Computed values

Formula & Symmetry & Functional & Bulk resistivity times mean free path along the axis where the product is largest [×10⁻¹⁶ Ω m²] \\
\hline
ZnMg$_{6}$Ba$_{2}$ & C2/m & r²SCAN & 21.9 \\